DFT results

1. Ge2SeS (space group Pmc2_1), temperature: 900, bands: hse06, carriers: electrons, doping: 19: strained cells' levels (r2SCAN, without spin-orbit coupling) deformation potential Ξ of the conduction band 2.4 eV
2. CuAuAl2Te4 (space group I-4), temperature: 600, bands: hse06, carriers: electrons, doping: 19: strained cells' levels (r2SCAN, without spin-orbit coupling) deformation potential Ξ of the conduction band 6.9 eV
3. Se2S (space group P2_1/c), temperature: 900, bands: hse06, carriers: electrons, doping: 19: strained cells' levels (r2SCAN, without spin-orbit coupling) deformation potential Ξ of the conduction band 1.1 eV
4. Mg4GeO6 (space group R-3m), temperature: 300, bands: hse06, carriers: electrons, doping: 19: strained cells' levels (r2SCAN, without spin-orbit coupling) deformation potential Ξ of the conduction band 4.9 eV
5. Ba3SiO (space group Pnma), temperature: 600, bands: hse06, carriers: electrons, doping: 19: strained cells' levels (r2SCAN, without spin-orbit coupling) deformation potential Ξ of the conduction band 2.4 eV
6. Pd3SnO8 (space group P2_1/c): strained cells' levels (r2SCAN, without spin-orbit coupling) deformation potential Ξ of the conduction band 4.8 eV
7. marcasite-type RuTe2 (space group Pnnm), temperature: 300, bands: hse06, carriers: electrons, doping: 19: strained cells' levels (r2SCAN, without spin-orbit coupling) deformation potential Ξ of the conduction band 3.3 eV
8. AuInSiTe4 (space group I-4), temperature: 900, bands: hse06, carriers: electrons, doping: 19: strained cells' levels (r2SCAN, without spin-orbit coupling) deformation potential Ξ of the conduction band 3.2 eV